DFT results

| formula | space group | system | method | remark | result |
|---|---|---|---|---|---|
| HfN | Fm-3m | free-standing 0.76 nm diameter [100] nanowire, 18 atoms per repeat, as Hf9N9 | RPBE on rescaled r2SCAN geometries | this method missed its lab check on elements' work functions | work function 2.47 eV |
| rhodium metal | #225 | freestanding 3.95-nm-thick (111)-oriented thin film, 18 atomic layers | RPBE on rescaled r2SCAN geometries | this method missed its lab check on elements' work functions | work function 4.95 eV |
| TiAl | P4/mmm | free-standing 1.71 nm diameter [110] nanowire, indices of the four-atom cell, 40 atoms per repeat, as Al20Ti20 | RPBE on rescaled r2SCAN geometries | this method missed its lab check on elements' work functions | work function 4.08 eV |
| single Sr atom on free-standing graphene with a six-atom vacancy (one ring removed) whose 6 edge atoms are each terminated by one F | - | where it lands, in a periodic sheet of 72 atoms | r2SCAN+rVV10 | - | work function of the face carrying the atom 2.38 eV |
| ZrN(100) from a bare start, with 2.4 N per nm² substituted, each by 2 O | - | 0.84 nm² cell | rev-vdW-DF2//r2SCAN+rVV10 | a rebuilt layer, which a real surface needn't reach | work function 3.56 eV; work function change upon surface modification 0.84 eV |
| an adlayer of CO on Ir(100) | - | 1.19 nm² cell | rev-vdW-DF2 | a forced packing, past saturation | electron work function at a surface coverage of 15.1 nm⁻² 7.10 eV; mean Bader partial charge summed over each adsorbate, at 15.1 adsorbates per square nanometer -0.15 e; electron work function at a surface coverage of 16.8 nm⁻² 7.17 eV; mean Bader partial charge summed over each adsorbate, at 16.8 adsorbates per square nanometer -0.15 e |
| tantalum carbide | #225 | freestanding 2.9-nm-thick (100)-oriented thin film, 13 atomic layers | DFT (r2SCAN) | this method missed its lab check on elements' work functions | work function 3.59 eV |
| EtCp-covered RuAl(110) with Al/Ru termination | - | 1.77 nm² cell | rev-vdW-DF2 | - | electron work function at a surface coverage of 2.3 nm⁻² 3.48 eV; mean Bader partial charge summed over each adsorbate, at 2.3 adsorbates per square nanometer -0.85 e; electron work function at a surface coverage of 2.8 nm⁻² 3.54 eV; mean Bader partial charge summed over each adsorbate, at 2.8 adsorbates per square nanometer -0.81 e; electron work function at a surface coverage of 3.9 nm⁻² 3.48 eV; mean Bader partial charge summed over each adsorbate, at 3.9 adsorbates per square nanometer -0.89 e |
| Br adsorbed on clean Nb(110), coverage 1.1 nm⁻² | - | 0.92 nm² cell | rev-vdW-DF2//r2SCAN+rVV10 | r2SCAN+rVV10 missed its lab check on level shifts | work function 4.57 eV; work function change upon surface modification -0.15 eV |
| Ru | P63/mmc | free-standing 2.99 nm thick (0001) film, 14 atomic layers, with 7.9 H atoms/nm² adsorbed in an ordered layer on the top face | PBEsol on rescaled r2SCAN geometries | this method missed its lab check on elements' work functions | WF (avg. of top and bottom faces) 5.14 eV |
| nickel | #225 | freestanding 1.2-nm-thick (111)-oriented thin film, 6 atomic layers | DFT (PBEsol) | this method missed its lab check on elements' work functions | work function 5.22 eV |
| an adlayer of CH3O on Al-terminated NiAl(100) | - | 1.0 nm² cell | rev-vdW-DF2 | - | electron work function at a surface coverage of 1.0 nm⁻² 3.78 eV; mean Bader partial charge summed over each adsorbate, at 1.0 adsorbates per square nanometer -0.96 e; electron work function at a surface coverage of 4.0 nm⁻² 2.95 eV; mean Bader partial charge summed over each adsorbate, at 4.0 adsorbates per square nanometer -0.96 e; electron work function at a surface coverage of 6.0 nm⁻² 2.62 eV; mean Bader partial charge summed over each adsorbate, at 6.0 adsorbates per square nanometer -0.95 e |
| initially bare Mo(211), after adsorbing 16.5 S per nm² | - | 0.97 nm² cell | r2SCAN+rVV10 | a rebuilt layer, which a real surface needn't reach; r2SCAN+rVV10's magnetism here may be an artefact; this method missed its lab check on level shifts | work function 5.28 eV; work function change upon surface modification 1.08 eV |
| cobalt aluminide | #221 | isolated [110] nanowire with a diameter of 1.74 nm, made, 84 atoms per repeat, as Al42Co42 | DFT (PBEsol) | this method missed its lab check on elements' work functions | work function 4.37 eV |
| cubic TaN(100) + 7.8 O/nm² (adsorbed on the bare surface) | - | 0.77 nm² cell | rev-vdW-DF2//r2SCAN+rVV10 | a rebuilt layer, which a real surface needn't reach; r2SCAN+rVV10's magnetism here may be an artefact; the starting surface has a lower form | work function 4.51 eV; work function change upon surface modification 1.00 eV |
| Al3Zr | I4/mmm | free-standing 1.27 nm thick (110) film, D023 structure, 9 atomic layers, both faces Al-terminated | RPBE on rescaled r2SCAN geometries | this method missed its lab check on elements' work functions | work function 4.01 eV |
| tungsten carbide | #187 | isolated [0001] nanowire with a diameter of 1.59 nm, made, 54 atoms per repeat, as W27C27 | DFT (r2SCAN) | this method missed its lab check on elements' work functions; magnetic here, unlike the bulk, perhaps spuriously | work function 5.05 eV |
| N adsorbed on clean W(110), coverage 4.7 nm⁻² | - | 0.85 nm² cell | rev-vdW-DF2//r2SCAN+rVV10 | r2SCAN+rVV10 missed its lab check on level shifts | work function 5.35 eV; work function change upon surface modification 0.35 eV |
| diplatinum silicide | #139 | freestanding 1.83-nm-thick (112)-oriented thin film, 9 atomic layers | PBEsol on rescaled r2SCAN geometries | this method missed its lab check on elements' work functions | work function 5.30 eV |
| iridium monosilicide | #62 | freestanding 1.26-nm-thick (001)-oriented thin film, 16 atomic layers, both faces Si-terminated and cut 0.89 Å above the next Ir layer | RPBE on rescaled r2SCAN geometries | this method missed its lab check on elements' work functions | work function 4.71 eV |
| purple plague | #225 | freestanding 2.34-nm-thick (110)-oriented thin film, 11 atomic layers | PBEsol on rescaled r2SCAN geometries | this method missed its lab check on elements' work functions | work function 4.61 eV |
| H adsorbed on clean NbN(100), coverage 20.6 nm⁻² | - | 0.78 nm² cell | RPBE//r2SCAN+rVV10 | a rebuilt layer, which a real surface needn't reach | work function 2.26 eV; work function change upon surface modification -0.74 eV |
| vanadium disilicide | #180 | isolated [0001] nanowire with a diameter of 0.82 nm, made, 27 atoms per repeat, as V9Si18 | PBEsol on rescaled r2SCAN geometries | this method missed its lab check on elements' work functions | work function 4.35 eV |
| silver | #225 | freestanding 1.19-nm-thick (111)-oriented thin film, 5 atomic layers, with 6.9 O atoms/nm² adsorbed in an ordered layer on the top face | DFT (r2SCAN) | this method missed its lab check on elements' work functions; magnetic here, unlike the bulk, perhaps spuriously | WF (avg. of top and bottom faces) 5.49 eV |